MoCu3S4 [Imm2, No. 44] / SevenNet-0 (machine-learned potential) / atomic volume: 19.8 Å³ per atom
ordered Hg0.75Mg0.25S0.25Te0.75 [R3m, No. 160] / MACE-MPA-0 (machine-learned potential) / shear modulus (VRH average): 13.01 GPa / Hill-averaged Young's modulus: 34.83 GPa / C11: 58.97 GPa / C12: 28.91 GPa / C13: 21.57 GPa / C33: 61.13 GPa
Zr4SnC2Se [P-6m2], -2.25% biaxial strain in the (0001) plane / PBEsol+SOC / average DOS within approximately ±0.2 eV of the Fermi level: 0.324 states/eV per atom
PbHg2Te3 [P-3m1, No. 164], at 2 GPa / PBEsol / average DOS within approximately ±0.2 eV of the Fermi level: 0.340 states/eV per atom
CoAl2SO8 [Cmmm, No. 65], -1.6% biaxial strain in the (001) plane / HSE06 / cell length a: 5.770 Å / cell parameter along the b axis: 6.130 Å / lattice parameter c: 5.520 Å / mass per unit volume: 4.643 g/cm3 / avg. NN distance r_NN: 1.700 Å / distance from aluminum to the closest atom in its first coordination shell: 1.800 Å
ordered PbS0.4Se0.4Te0.2 [C2/m, No. 12], -2.25% uniaxial strain along [010], other dimensions held / HSE06 / avg. NN distance r_NN: 2.968 Å / distance from sulfur to the closest atom in its first coordination shell: 2.909 Å / first-shell S bond distance (max.): 3.104 Å
PdNiSn2 [P4mm, No. 99] / PBEsol / atomic volume: 17.5 Å³ per atom
Rb3NbO4 [I-42m, No. 121], +3% biaxial strain in the (100) plane / HSE06 / atomic volume: 25.2 Å³ per atom